Calculated properties

AlAs:Zn (F-43m, N_Zn = 3.4×10²⁰ cm⁻³, 1.56% of Al sites), periodic array of neutral dopants, at the undoped r2SCAN lattice, no spin-orbit coupling by r²SCAN (remark: not checked against measurements) => Fermi level below the valence band edge (undoped host with as many holes in jellium) 0.090 eV